When a complex of Li at an interstitial site and an Au substitutional in silicon (Si) (charge -1, spin 1/2, about C1 symmetry) is calculated with PBEsol on HSE06 geometries, the total spin-up minus spin-down population of the Au atoms is 0.15 electrons, the total spin-up minus spin-down population of the Li atoms is 0.02 electrons and the total spin-up minus spin-down population of the Si atoms is 0.83 electrons.